Crystal & System & Functional & Remark & ²⁵Mg nuclear quadrupole coupling constant [MHz] & Spin density integrated over the atom's Voronoi cell [electrons] \\
\hline
MgO & Sn incorporated on the Mg sublattice (Sn_Mg), charge +1, spin 1/2, about Oh symmetry, nucleus: Mg with 6 O at 2.06 to 2.11 Å, 4.25 Å from the atom with the most spin, mean of 6 alike & r2SCAN on HSE06 geometries & this charge is never the stable one & -1.35 & 0.009 \\